Task: estimate the mBEEF result for TiIr3SiGe (P-6m2, No. 187) (remark: doubtful: it includes the strain energy of another functional's geometry).
Answer: formation energy -0.1 eV atom⁻¹

Q: What does DFT-PBEsol give for Pb4Hf3O10 (I4/mmm, No. 139) (constrained to the Ba4Hf3O10 lattice)?
A: The electron band mass is 0.39 m_e.

Q: What does PBEsol+SOC give for Ba2GdSbO6 double perovskite?
A: The total magnetic moment per atom is 0.7 μB/atom.

Task: estimate the DFT-HSE06 result for Cs4CdZnGe2 (C2/m, No. 12).
Answer: calculated Eg (direct) 0.826 eV